First-principles data

RbTl2CuBr5 in I4cm | r2SCAN+U+rVV10 | mean Bader basin volume (Rb): 28.2 Å³ | mean Bader basin volume (Tl): 28.2 Å³ | mean Bader basin volume (Cu): 14.3 Å³ | mean Bader basin volume (Br): 35.2 Å³
SrPt2Zn3 in P6/mmm | r2SCAN | mean Bader basin volume (Sr): 17.6 Å³ | mean Bader basin volume (Pt): 23.7 Å³ | mean Bader basin volume (Zn): 15.1 Å³
In13Sn3 in Amm2 | r2SCAN | mean Bader basin volume (In): 26.3 Å³ | mean Bader basin volume (Sn): 28.7 Å³
C4H5N3 in Cmc21 | r2SCAN+rVV10 | mean Bader basin volume (C): 8.1 Å³ | mean Bader basin volume (H): 5.0 Å³ | mean Bader basin volume (N): 17.7 Å³
MgHfIr4Zn2 in P4/mmm | r2SCAN | mean Bader basin volume (Mg): 4.7 Å³ | mean Bader basin volume (Hf): 11.1 Å³ | mean Bader basin volume (Ir): 20.3 Å³ | mean Bader basin volume (Zn): 10.4 Å³
C18H17NO4 in P-1 | r2SCAN+rVV10 | mean Bader basin volume (C): 9.4 Å³ | mean Bader basin volume (H): 6.8 Å³ | mean Bader basin volume (O): 16.1 Å³ | mean Bader basin volume (N): 10.4 Å³
Y3Ni7Si2 in R-3m | r2SCAN | mean Bader basin volume (Y): 14.5 Å³ | mean Bader basin volume (Ni): 14.9 Å³ | mean Bader basin volume (Si): 12.8 Å³
Ca4Ni3In16 in P4/mmm | r2SCAN | mean Bader basin volume (Ca): 14.4 Å³ | mean Bader basin volume (Ni): 16.6 Å³ | mean Bader basin volume (In): 26.4 Å³